First-principles data

DFT-LDA gives the (110) surface of chalcopyrite AgGaS2 (space group I-42d) (4.0 Å film) an electron affinity of 4.0 eV.

r2SCAN meta-GGA gives the (110) surface of Pb2SSe (space group P2/m) (11.0 Å film) an electron affinity of 4.0 eV.

r2SCAN+D3(BJ)-ATM predicts that a (010)-oriented InScN₂ surface (space group Cm) (8.9 Å slab) has an electron affinity of 3.0 eV.

PBE0@PBE predicts that a sheet of HfPt2S6 has an electron affinity of 4.1 eV.

DFT (PBEsol) predicts that a (110)-oriented zinc-blende gallium arsenide surface (4.0 Å slab) has an electron affinity of 3.7 eV. Experiment gives it an electron affinity of 4.07 eV (single crystal, (110) face, photoelectric threshold minus gap).

DFT-LDA predicts that an isolated sheet of 4H-cadmium iodide (1 ML) has an electron affinity of 4.0 eV.

DFT (PBE) gives a (112̄0)-oriented hexagonal lithium peroxide surface (7.9 Å slab) an electron affinity of 2.7 eV.

r2SCAN meta-GGA gives an isolated sheet of Al₂TeSe (remark: doubtful) an electron affinity of 3.6 eV.

DFT (PBEsol) gives a (100)-oriented SnSiGe₂ surface (space group Pmn2₁) (6.2 Å thick hydrogen-passivated film) an electron affinity of 3.4 eV.

SCAN gives the (110) surface of zinc-blende AlP (space group F-43m) (17.4 Å film) an electron affinity of 4.5 eV.

DFT (PBEsol) gives a (100)-oriented SnPb₂S₃ surface (space group Immm) (8.3 Å slab) an electron affinity of 3.5 eV.

DFT (PBEsol) predicts that a (100)-oriented SnGe₂ surface (space group C2/m) (6.3 Å thick hydrogen-passivated film) has an electron affinity of 3.8 eV.